Computed values

Crystal & Symmetry & System & Theory & Result \\
\hline
Rb4Hf4Ge3O16 & R3m, No. 160 & - & r2SCANh & calculated band gap 4.35 eV \\
RbBiO2 & Pbcm, No. 57 & - & r2SCAN+rVV10 & volume 21.8 Å³ per atom \\
Be2B2O5 & Cmc21, No. 36 & - & DFT-r2SCAN & density 3.10 g/cm³; energy above competing phases 64 meV/atom; cohesive energy 6.50 eV/atom \\
BiGaO3 & R3c & - & DFT-PBEsol & energy of formation -1.57 eV per atom \\
Li18ZnNi3Mn4(CO3)8F18 & P-1, No. 2 & - & derived from harmonic phonons (r2SCAN, with PBEsol+U's Born charges) & harmonic heat capacity per volume at 298 K by r2SCAN 3.26 MJ/(m³·K) \\
Rh2Si3Te3 & R-3, No. 148 & - & HSEsol, of the electrons alone, at long wavelengths & refractive index 3.924; birefringence 0.017 \\
Zr3Si4Se & Pmmn, No. 59 & spin-orbit: if heavy & phonons alone in r2SCAN, at 300 K & phonon-limited resistivity at 300 K in r2SCAN, with any correction for spin-orbit coupling 38.10 μΩ cm; mean free path of electrons at 300 K in r2SCAN, with any correction for spin-orbit coupling 8.5 nm \\
Y3SbO3 & Pnma, No. 62 & - & DFT-r2SCAN & calculated least direct gap 1.05 eV \\